Within HSE06 hybrid DFT, Na substituting for Zr (15-fold site) in Zr3AlC in Cmcm (1 in 18) is found to have a density of electronic states g(E) within roughly 0.4 eV on either side of the Fermi level of 0.467 states/eV per atom.
Within rVV10, the Ru_Si defect in orthorhombic silicon disulfide (1 in 16) is found to have a net spin magnetic moment per cell of 2 μB and a max. atomic spin moment ms of 1.032 μB.
The S_i (q = 0) defect in Y5S7 in C2/m, monoclinic (36-atom cell) was studied in HSE06 hybrid DFT, where its density of electronic states g(E) within roughly 0.4 eV on either side of the Fermi level equals 0.084 states/eV per atom.
Within PET-OMAD-S (machine-learned potential), Al3Nb5 (101) in I4/mcm, tetragonal (6.8 Å film) is found to have a γ_surf of 2.1 J m-2.
The Se_Sn (q = 0) defect (site 2 of 2) in Sn2Pb4Se5Te in P3m1, trigonal (36-atom cell) was studied in DFT-LDA (remark: doubtful), where its calculated HOMO-LUMO energy gap ΔEHL equals 0.146 eV.
Within DFT (PBEsol), a (010) film of AgPtY (about 14 Å thick (on the ordered crystal's own axes), with Nd for the outermost Y) is found to have a max. atomic spin moment ms of 3.221 μB.
Within r2SCAN meta-GGA, the V_Ge (q = 0) defect in CrGeO4 in I4_1md, tetragonal (36-atom cell, from the pure elements) (remark: doubtful) is found to have a ΔEf of 8.0 eV.
Within optB88-vdW, In4PAsSb2 (11-20) in P3m1, trigonal (11.0 Å film) is found to have a VBM depth below vacuum of 4.9 eV.
Within r2SCAN meta-GGA, Zn3Mg2SSe4 (11-20) in R3m, rhombohedral (6.0 Å film) is found to have a γ_surf of 0.5 J m-2.
The V_In (q = 0) defect in InAgMg2Ba in I4mm, tetragonal (45-atom cell) was studied in HSE06 hybrid DFT, where its density of electronic states g(E) within roughly 0.4 eV on either side of the Fermi level equals 0.583 states/eV per atom.
Within DFT (PBEsol), the V_Sn (q = 0) defect in BiSnAg in R-3m, rhombohedral (24-atom cell) is found to have a density of electronic states g(E) within roughly 0.4 eV on either side of the Fermi level of 0.324 states/eV per atom.
Within r2SCAN meta-GGA, the Au_In (q = 0) defect (site 2 of 2) in In4AuPd15 in P4/mmm, tetragonal (40-atom cell) is found to have a density of electronic states g(E) within roughly 0.4 eV on either side of the Fermi level of 0.820 states/eV per atom.
Sb substituting for Ta in TaWN in P4/nmm (1 in 8) was studied in WC (remark: doubtful: it includes the strain energy of another functional's geometry), where its substitution energy equals 5.3 eV.
Within PET-OMAD-S (machine-learned potential), Al4CuAg2 (010) in Imm2, orthorhombic (5.8 Å film) (remark: doubtful: the cell's symmetry or starting geometry may have kept it from a lower structure) is found to have a γ_surf of 1.1 J m-2.
Within r2SCAN meta-GGA, the Al_Nb defect in tetragonal lanthanum niobate (1 in 8) is found to have a substitution energy of 5.6 eV.
Within LC-ωPBE, RuAgKF6 in P312, trigonal (remark: doubtful) is found to have a calculated largest gap near EF of 8.535 eV.
Within DFT (PBEsol), Zr4Pt4Si3Ge in Pm is found to have an E_mix (ref. ZrPtSi and ZrPtGe, both Pnma) of -2.288 meV/atom.
The Cu_Co defect in CoVSrP2 in I-4m2, tetragonal (1 in 5) was studied in r²SCAN+rVV10 (remark: doubtful: it includes the strain energy of another functional's geometry), where its substitution energy equals 0.2 eV.
Within DFT (PBEsol), Fe3Al in Fm-3m is found to have a density of electronic states g(E) within roughly 0.4 eV on either side of the Fermi level of 1.044 states/eV per atom, a near-EF spin polarization of -20.39 % and a max. atomic spin moment ms of 2.300 μB. Measurements on Fe3Al (Fm-3m) find an ordered moment of 1.46 μB (for Fe, Fe II site, average).
Within SevenNet-0 (machine-learned potential), PbGeSi16C2 in Cm, monoclinic is found to have an incompressibility of 74 GPa.
UAgLiF8 in I-4m2, tetragonal was studied in r2SCAN meta-GGA, where its formation energy from the elements equals -3.0 eV atom⁻¹.
A (110) film of TiAu2Al (about 9 Å thick, with In for the outermost Al) was studied in r2SCAN meta-GGA, where its net spin moment equals 0.3 μB/atom.
Within HISS, Cs3ClBr2 (10-10) in P-3m1, trigonal (4.3 Å film) is found to have a calculated bandgap energy of 4.8 eV.
bixbyite indium oxide in Ia-3, cubic was studied in MS0 (remark: doubtful: it includes the strain energy of another functional's geometry), where its formation energy from the elements equals -1.7 eV atom⁻¹. When In2O3 (Ia-3) is measured, the formation enthalpy is -930.9 kJ/mol, or -1.93 eV/atom (298 K).